DFT results

Calculations on rhombohedral AgAl7 (R-3m) with EAM (force field) yield a V/N of 16.6 Å³ per atom.
With HSE06, we obtain for Ni6AgBi (P4/mmm) (remark: doubtful) a V/N of 13.3 Å³ per atom.
With HSE06, we obtain for orthorhombic CsHg2InSe4 (I222) a V/N of 36.0 Å³ per atom.
With r2SCAN, we obtain for Ba2LaRuS5O (I4mm) (remark: not the ground state) a V/N of 24.5 Å³ per atom.
Calculations on orthorhombic KAu2AsSe4 (I222) with r2SCAN (remark: doubtful: two programs disagree under PBEsol) yield a V/N of 29.4 Å³ per atom.
With r2SCAN, we obtain for cubic V3P (Pm-3n) a V/N of 12.2 Å³ per atom.
With r2SCAN, we obtain for Rh2Pt4In3Sn5 (Pm) a V/N of 20.8 Å³ per atom.
With PET-MAD-S 1.6 (machine-learned potential), we obtain for trigonal Ca6Cu2Au (P-31m) a V/N of 33.0 Å³ per atom.
Calculations on Cs2CuMnI3Cl3 (Fmm2) with r2SCAN+rVV10 yield a V/N of 32.3 Å³ per atom.
With PET-MAD-S 1.6 (machine-learned potential), we obtain for monoclinic Hf8Zr3TiN4 (C2/m) a V/N of 17.2 Å³ per atom.
With SevenNet-l3i5 (machine-learned potential), we obtain for triclinic Mg4ZnSTe4 (P1) a V/N of 31.1 Å³ per atom.
With SevenNet-l3i5+D3(BJ) (machine-learned potential), we obtain for orthorhombic LaBiO2IBr (Imm2) a V/N of 23.7 Å³ per atom.
Calculations on monoclinic Ba3Ag4Sn2 (C2/m) with r2SCAN yield a V/N of 32.2 Å³ per atom.
Calculations on rhombohedral Pb2TaRuO6 (R-3) with SevenNet-l3i5 (machine-learned potential) yield a V/N of 13.2 Å³ per atom.
Calculations on Al2Te5 (Cmc21) with rev-vdW-DF2 yield a V/N of 32.4 Å³ per atom.
Calculations on monoclinic Nb6CP2 (C2/m) with SevenNet-l3i5 (machine-learned potential) yield a V/N of 15.5 Å³ per atom.
Calculations on tetragonal WPt3 (I4/mmm) with SOGGA yield a V/N of 14.8 Å³ per atom.
Calculations on Ag2IrCu21 (P2/m) with HSE06 yield a V/N of 12.6 Å³ per atom.
Calculations on InGa2BAs4 (Cm) with MACE-MPA-0 (machine-learned potential) yield a V/N of 22.7 Å³ per atom.
Calculations on orthorhombic Fe3Ga2Ge4 (Cmcm) with SevenNet-0 (machine-learned potential) (remark: doubtful: it relaxed to a cell whose proportions differ from the given one's by over 8%) yield a V/N of 14.1 Å³ per atom.
With LDA, we obtain for orthorhombic Ca2YAu3 (Cmmm) a V/N of 21.5 Å³ per atom.
With MEAM (force field), we obtain for cubic Mn3Co (Fm-3m) a V/N of 11.8 Å³ per atom.
With PBEsol, we obtain for orthorhombic RuPdO4 (Cmmm) a V/N of 10.5 Å³ per atom.
Calculations on Ta2Ti3Pt3 (Cmmm) with PBEsol yield a V/N of 15.7 Å³ per atom.